r²SCAN+D4 run on Bi2TeO6 (Cmce) finished: density ρ = 8.91 g/cm³, E_compound − E_competing phases = 9 meV atom⁻¹
r2SCAN run on orthorhombic NaZn2BO4 (Pmn2_1) finished: density ρ = 4.66 g/cm³, cohesive energy = 4.70 eV per atom
r2SCAN run on orthorhombic LuNiGa4 (Cmcm) finished: density ρ = 8.70 g/cm³, E_compound − E_competing phases = -2 meV atom⁻¹, cohesive energy = 3.90 eV per atom, D(E_F) = 0.27 per eV per atom
r2SCAN run on monoclinic Na5Ir2(HF2)F10 (C2) finished: density ρ = 4.64 g/cm³, E_compound − E_competing phases = 87 meV atom⁻¹, cohesive energy = 3.90 eV per atom
r2SCAN run on orthorhombic Ti2BeSi (Amm2) finished: density ρ = 3.95 g/cm³, E_compound − E_competing phases = 74 meV atom⁻¹, cohesive energy = 4.99 eV per atom, D(E_F) = 0.68 per eV per atom
r²SCAN+rVV10 run on PbTmBiS4 (Pnma) finished: density ρ = 6.89 g/cm³, E_compound − E_competing phases = -2 meV atom⁻¹
r2SCAN run on In2GaAlP4 (I-42m) finished: density ρ = 4.08 g/cm³, E_compound − E_competing phases = 22 meV atom⁻¹, cohesive energy = 3.58 eV per atom
r2SCAN run on KZn4SnAs2 (R-3m) finished: density ρ = 5.17 g/cm³, E_compound − E_competing phases = 51 meV atom⁻¹, cohesive energy = 2.23 eV per atom, D(E_F) = 0.12 per eV per atom
r2SCAN run on c-BN finished: density ρ = 3.50 g/cm³, cohesive energy = 6.81 eV per atom; vs measured: density = 3480 kg/m³ (cubic (β)), cohesive energy = 6.7 eV per atom (zincblende)
r²SCAN+rVV10 run on anti-Ruddlesden–Popper Ba4As2O finished: density ρ = 5.22 g/cm³, E_compound − E_competing phases = -26 meV atom⁻¹, cohesive energy = 4.35 eV per atom
LDA run on monoclinic NaSnO(PO4) (C2/c) finished: density ρ = 4.52 g/cm³
r2SCAN run on tetragonal Yb2IrIn8 (P4/mmm) finished: density ρ = 9.39 g/cm³, E_compound − E_competing phases = 1 meV atom⁻¹, cohesive energy = 3.23 eV per atom, D(E_F) = 0.37 per eV per atom